{"formula": "amorphous InGaZnO4 of low density (5.24 g/cm³)", "case": "O atom (bonded to 2 In and 1 Zn; 2.83 Å from the defect) at interstitial H (charge -1; as H on metal; nearest metals In at 1.8 Å, Zn at 2.0 Å, Zn at 2.4 Å, Zn at 2.5 Å and In at 3.2 Å)", "xc": "LAK on r2SCAN geometries", "remark": "such values missed their lab check; a learned potential made the glass; usually not the lowest form at this charge", "quadrupole coupling C_Q of ¹⁷O [MHz]": 4.21}